Task: estimate the PBEsol on HSE06 geometries result for Ge on Zr's site next to a vacancy of O in monoclinic ZrO2 (space group P21/c) (charge -1, spin 1/2, on the O site with 3 Zr at a mean 2.09 Å, about C1 symmetry, nucleus: O with 3 Zr at 2.06 to 2.16 Å, 2.76 Å from the atom with the most spin).
Answer: ¹⁷O Fermi contact term -9.38 MHz, electron–nuclear dipolar coupling constant T for ¹⁷O (A∥ = A_iso + 2T) -1.18 MHz, ¹⁷O quadrupole coupling constant -1.03 MHz and ∫(ρ↑ − ρ↓) dV over the atom's Voronoi cell 0.017 electrons

Task: estimate the HSE result for the Cl_{i}–Ge_{Si} pair in silicon (net spin 0 μB at charge +1 and 1 μB at charge 0) (remark: the pair isn't bound at some charges; depends on the cell's size; such energies were too low in their lab check).
Answer: vertical optical transition energy for electron ionization at q = 0 0.15 eV, vertical PL energy, valence band hole captured by the defect at q = 0 0.99 eV and vertical photoionisation energy for hole release from charge state +1 1.11 eV

Task: estimate the r²SCAN result for H_i near the a-ZrO2/a-Al2O3 interface (1.9 Å into the amorphous ZrO2 from interface 2, bonded to 1 O at charge +1, bonded to 2 Zr at charge -1) (remark: one site in one model; the glass itself may hold the carrier; the same calculation in HSE06 missed its lab check).
Answer: (+1/-1) charge transition level above the a-ZrO2 VBM 3.16 eV

Q: What does PBEsol on r²SCAN geometries give for a Ga_{C} center in ditungsten carbide (space group P-31m, no. 162) (the lowest of the inequivalent sites) (remark: not checked against measurements)?
A: The Ga impurity formation energy, referenced to bulk Ga and diamond is 4.89 eV.

Q: What does GGA-PBEsol give for an SnS-type monolayer of SnSiTe2 (Si and Te above, Sn and Te below) (in a form that is relaxed from a start with the two planes slid opposite ways, and the metals close together between the chalcogens, on the polar form's lattice) (remark: not checked against measurements)?
A: The energy referenced to the polar state is -186.66 meV per 4-atom cell.

Q: What does LAK on r²SCAN geometries give for the O atom (of those within 4 Å) whose 1s level changes most at an O vacancy holding one H (charge +1) in amorphous Ga-Zn oxide (Ga:Zn = 1:1) (remark: such values missed their lab check; a learned potential made the glass; some sites include a lasting rearrangement of the glass)?
A: The mean absolute ¹⁷O NQCC (C_Q) of 24 oxygen sites is 4.20 MHz, the smallest magnitude of C_Q = e²qQ/h for ¹⁷O among 24 sites is 1.64 MHz, the ¹⁷O NMR quadrupolar coupling magnitude abs(C_Q), highest of 24 sites is 5.85 MHz, the ¹⁷O NQCC (C_Q) magnitude scatter (1σ, N = 24 sites) is 1.36 MHz, the average magnitude of C_Q = e²qQ/h for ¹⁷O over the 9 sites with a bonding environment of 2 Ga and 1 Zn is 5.15 MHz and the average magnitude of C_Q = e²qQ/h for ¹⁷O over the 6 sites with a bonding environment of 2 Ga and 2 Zn is 2.15 MHz.

Task: estimate the r²SCAN result for an In atom (bonded to 5 O; 2.97 Å from the defect) at interstitial H (charge -1; as a hydroxyl; nearest metals Zn at 2.4 Å, Zn at 2.7 Å, Zn at 2.7 Å, In at 2.8 Å and In at 2.9 Å) in amorphous In-Zn oxide (In:Zn = 2:1) (remark: such values missed their lab check, which had only other elements; a learned potential made the glass; it may ionize in a larger cell; metals trap two of the electrons, and in HSE06 such forms are almost never as stable as charge +1; includes a lasting rearrangement of the glass).
Answer: ¹¹⁵In NQCC (C_Q) -63 MHz and EFG asymmetry parameter η 0.46

Task: estimate the CCSD(T)//ωB97X-D3(BJ) result for gaseous B(NCO)3 (name: tris(isocyanato)borane) (remark: not checked against measurements).
Answer: vertical IE 11.59 eV, adiabatic ionisation potential (AIP) 11.04 eV, electron affinity (adiabatic) 0.61 eV and VDE of the anion 1.44 eV

Q: What does optB86b-vdW on r²SCAN geometries give for a Hf_{Ir} center in iridium oxide (space group P42/mnm, no. 136) (rich limits set by the pure elements or spontaneous vacancies, ignoring other compounds) (remark: not checked against measurements)?
A: The solution energy of Hf under Ir-rich conditions, relative to bulk Hf is -7.05 eV and the solution energy of Hf under O-rich conditions, relative to bulk Hf is -9.89 eV.

Q: What does TASK on r²SCAN+rVV10 geometries give for Nb-doped 2H-MoTe2 (P63/mmc) with 4.17% of Mo sites substituted (5.4×10²⁰ cm⁻³) (bulk layered crystal, periodic array of neutral dopants, at the undoped r2SCAN+rVV10 lattice, no spin-orbit coupling) (remark: the same calculation in HSE06 missed its lab check; the sampled k-points may miss some valleys)?
A: The upward shift of the absorption onset energy is 0.054 eV, the optical (conductivity) effective mass of holes is 1.22 m_0 and the ω_p (unscreened) is 0.783 eV.

Q: What does PBEsol on HSE06 geometries give for a Ni_{Si} center in sinoite (disilicon dinitride oxide) (charge -2, spin 1, about C1 symmetry)?
A: The sum of N atomic spin populations is 0.32 electrons, the sum of Ni atomic spin populations is 1.52 electrons, the sum of O atomic spin populations is 0.10 electrons and the sum of Si atomic spin populations is 0.06 electrons.

Q: What does RPBE on r²SCAN geometries give for vacancy-assisted Co migration in dinickel silicide (space group Pnma, no. 62) (on Ni's site, paired with a vacancy of Ni, axes b < a < c) (remark: the same calculation in r2SCAN missed its lab check)?
A: The activation energy of diffusion at a fixed vacancy concentration is 1.16 eV.

Q: What does optB88-vdW//rev-vdW-DF2 give for the reaction RhCl(CO)* → RhCl* + CO* on Si-terminated MnP-type RhSi(011) (axes b < a < c) precovered with 3.8 Cl per nm² (1.58 nm² cell) (remark: the same calculation in rev-vdW-DF2 missed its lab check on clean surfaces' barriers; the barrier may be too high, as the path starts above the reactants' lowest state; the saddle has no imaginary mode on a rigid slab; the clean surface was searched harder than the layer)?
A: The E_TS(covered) − E_TS(clean), both relative to the gas phase is 0.20 eV.

Task: estimate the LC-ωPBE-D3(BJ)/SMD//B3LYP-D4 result for the wet chemical oxidation of the Si-Ge bond in SiGe (cluster model SiH(GeH3)2-GeH3) by ClO⁻ in water (3 further explicit waters, etchant at 1 mol/L, multistep oxidation) (remark: this method missed its lab check; only the oxidant's O transfer was searched, and its Cl transfer may be much faster; ωB97M-V's barriers for Ge and SiGe are far above those from measured etch rates).
Answer: Gibbs free energy of activation ΔG‡ at 25 °C for the greatest climb from the reactants or any previously reached minimum 90.6 kJ/mol and log10 k (Eyring, per bond, k in s⁻¹, 25 °C, 1 M etchant) -3.1

Task: estimate the RPBE//rev-vdW-DF2 result for the reaction Al(CH3O)I* → AlI* + CH3O* on Al-terminated D023-ZrAl3(110) (remark: this method puts whole depositions too far uphill).
Answer: Δ_rE for separately adsorbed species 0.26 eV

Q: What does TASK on r²SCAN geometries give for β-phase Ga2O3 (C2/m) at a doping level of 1.6×10²¹ cm⁻³ (Ta substituting for 4.17% of the Ga atoms) (periodic array of neutral dopants, site beside 6 O, at the undoped r2SCAN lattice, site symmetry m, no spin-orbit coupling) (remark: not checked against measurements; dopant states pin the Fermi level, so the carrier count is an estimate)?
A: The energy shift upon doping of the lowest majority-spin level of the split conduction band minimum is -0.243 eV, the spectral weight of the lowest majority-spin level of the split conduction band minimum is 24 %, the dopant-induced energy shift of the second-lowest level arising from conduction-band-edge splitting in the majority-spin channel is 0.064 eV and the spectral weight of the second-lowest CBM-derived level (majority spin) is 73 %.

Task: estimate the r²SCAN result for an Er_{Al} center in Al7BN8 (space group Cm, no. 8) (an ordered alloy, on the 4b site with 4 N neighbours at a mean 1.90 Å).
Answer: nearest-neighbour Er–N distance, charge state +2 2.14 Å, Er displacement from the ideal lattice site, charge state +2 0.31 Å, nearest-neighbour Er–N distance, charge state 0 2.14 Å and Er displacement from the ideal lattice site, charge state 0 0.19 Å

Task: estimate the r²SCAN+rVV10 result for charge-compensated La/Si co-doped polar orthorhombic HfO2 (Pca2_1) with La on 12.5% and Si on 6.25% of cation sites and vacancies on 3.12% of O sites (stress-free, one quasi-random Hf26La4Si2O62 cell).
Answer: mean Born effective charge on La atoms 4.28 e, mean Born effective charge on Hf atoms 5.15 e, mean Born effective charge on Si atoms 3.84 e and mean Born effective charge on O atoms -2.56 e

Task: estimate the r²SCAN+rVV10 result for the etch step PF3(g) → F (on 2 Hf) + PF2 (on 1 Hf and 1 O), with the surface's Hf-O parted (PF3 breaking its P-F bond) on bare m-HfO2(001) surface (1.06 nm² cell) (remark: the surface is metastable, as it has a lower form).
Answer: ΔZPE of activation from the adsorbed state -0.01 eV, zero-point energy correction to the transition-state energy, relative to the separated reactants 0.01 eV, zero-point energy correction to the pre-reaction adsorption energy 0.02 eV and ZPE correction to the reaction energy (separated reactants → product) 0.04 eV

Task: estimate the binary-encounter-Bethe (BEB) theory on G0W0 levels//ωB97X-D3(BJ) result for gaseous CH2FCN (name: fluoroacetonitrile) (remark: not checked against measurements).
Answer: electron-impact TICS at 15 eV 0.250 Å², electron-impact TICS at 20 eV 1.37 Å², electron-impact TICS at 30 eV 3.50 Å², electron-impact TICS at 50 eV 5.67 Å², electron-impact TICS at 70 eV 6.42 Å² and electron-impact TICS at 100 eV 6.60 Å²

Task: estimate the rev-vdW-DF2//r²SCAN+rVV10 result for the reaction La(acnac)2* + Hacnac(g) → La(acnac)3* + H* (on O) (acnac = 4-iminopent-2-en-2-olate) at a top La atom (originally bonded to 6 O) on bare (0001) surface of hexagonal La2O3 (1.20 nm² cell) (remark: not checked against measurements; a state may be metastable; crowded by its periodic images).
Answer: reaction energy for uptake of the ligand -1.10 eV

Task: estimate the HSE result for a Pt_{Si} center in zinc-blende Si0.5Ge0.5 (an ordered alloy, charge +1, spin 1/2, about C3v symmetry) (remark: sensitive to the k-mesh).
Answer: sum of Ge atomic spin populations 0.51 electrons, sum of Pt atomic spin populations 0.22 electrons and sum of Si atomic spin populations 0.27 electrons

Q: What does r²SCAN give for polar orthorhombic (Pca21) HfO2 with Er on 6.25% of the cation sites and compensating vacancies on 1.56% of the O sites ((001) film at 0% biaxial strain, one quasi-random Hf30Er2O63 cell, uniform polarization reversal with oxygen crossing the cation planes, through Pbcm) (remark: the same calculation in r2SCAN+rVV10 missed its lab check; real films switch at far lower fields)?
A: The intrinsic E_c from the steepest slope of the path (forward) is 19.7 MV/cm and the intrinsic switching field from the maximum slope of the energy path, backward is 19.4 MV/cm.

Q: What does ωB97M-V/SMD//B3LYP-D4 with 12 explicit outer waters give for the aqueous equilibrium [Pt(C2H7NO)(H2O)2]²⁺ + C2H7NO ⇌ [Pt(C2H7NO)2]²⁺ + 2 H2O (ligand, in any protonation state: ethanolamine) (remark: this method missed its lab check; the method's mean absolute error on like measurements is 2.5 log units)?
A: The decadic logarithm of the complexation constant at 25 °C is 11.9 and the standard Gibbs energy of reaction (Δ_rG°) at 25 °C is -68.0 kJ/mol.